First-principles data

compound & method & remark & result \\
\hline
a single W adatom on two layers of pseudomorphic Nb on Mo(110) & transition-state theory on RPBE with r2SCAN+rVV10's prefactor & not checked against measurements; the added element's arrangement is assumed & rate per path of hopping in the easiest direction (25 °C) 580000 s⁻¹; rate per path of hopping in the easiest direction (100 °C) 1.1e+07 s⁻¹; rate per path of hopping in the easiest direction (250 °C) 3.3e+08 s⁻¹; rate per path of hopping in the easiest direction (400 °C) 2.2e+09 s⁻¹ \\
one adsorbed Ti atom on a (100)-oriented Cu substrate compressed by 3% along both in-plane directions & transition-state theory on PBEsol with r2SCAN+rVV10's prefactor & not checked against measurements & rate per path of hopping in the easiest direction (25 °C) 13000 s⁻¹; rate per path of hopping in the easiest direction (100 °C) 620000 s⁻¹; rate per path of hopping in the easiest direction (250 °C) 5.3e+07 s⁻¹; rate per path of hopping in the easiest direction (400 °C) 6.2e+08 s⁻¹ \\
one adsorbed Cu atom on a (111)-oriented Pt substrate compressed by 3% along both in-plane directions & transition-state theory on RPBE with r2SCAN+rVV10's prefactor & not checked against measurements & rate per path of hopping in the easiest direction (25 °C) 1.1e+10 s⁻¹; rate per path of hopping in the easiest direction (100 °C) 3.3e+10 s⁻¹; rate per path of hopping in the easiest direction (250 °C) 1.1e+11 s⁻¹ \\
a single In adatom on bare cubic TaN(100), distorted & transition-state theory on rev-vdW-DF2 & the same calculation in r2SCAN+rVV10 missed its lab check on barriers; a soft, vacancy-free slab, unlike the real crystal & rate per path of hopping in the easiest direction (25 °C) 2.6e+07 s⁻¹; rate per path of hopping in the easiest direction (100 °C) 2.3e+08 s⁻¹; rate per path of hopping in the easiest direction (250 °C) 2.6e+09 s⁻¹; rate per path of hopping in the easiest direction (400 °C) 1e+10 s⁻¹ \\
single Sn atom adsorbed on Ag(100) & transition-state theory on PBEsol with r2SCAN+rVV10's prefactor & the same calculation in r2SCAN+rVV10 missed its lab check on barriers & rate per path of hopping in the easiest direction (25 °C) 60 s⁻¹; rate per path of hopping in the easiest direction (100 °C) 8100 s⁻¹; rate per path of hopping in the easiest direction (250 °C) 2.1e+06 s⁻¹; rate per path of hopping in the easiest direction (400 °C) 4.7e+07 s⁻¹ \\
single O atom adsorbed on Ru(10$\bar{1}$0) & transition-state theory on r2SCAN+rVV10 with PBEsol's prefactor & this method missed its lab check on barriers; the slab's magnetism may be an artefact & rate per path of hopping in the easiest direction (25 °C) 40000 s⁻¹; rate per path of hopping in the easiest direction (100 °C) 1.9e+06 s⁻¹; rate per path of hopping in the easiest direction (250 °C) 1.5e+08 s⁻¹; rate per path of hopping in the easiest direction (400 °C) 1.7e+09 s⁻¹ \\
isolated Au atom on a WSe$_2$ monolayer under 1.5% in-plane biaxial tensile strain & transition-state theory on PBEsol & the same calculation in r2SCAN+rVV10 missed its lab check on barriers; the prefactor is assumed, and may be tenfold off; only a scale, as the barrier is under 3 kT & rate per path of hopping in the easiest direction (250 °C) 1.1e+12 s⁻¹; rate per path of hopping in the easiest direction (400 °C) 2.4e+12 s⁻¹ \\
single N atom adsorbed on W(211) & transition-state theory on RPBE with PBEsol's prefactor & the same calculation in r2SCAN+rVV10 missed its lab check on barriers & rate per path of hopping in the easiest direction (25 °C) 0.054 s⁻¹; rate per path of hopping in the easiest direction (100 °C) 39 s⁻¹; rate per path of hopping in the easiest direction (250 °C) 73000 s⁻¹; rate per path of hopping in the easiest direction (400 °C) 4.8e+06 s⁻¹ \\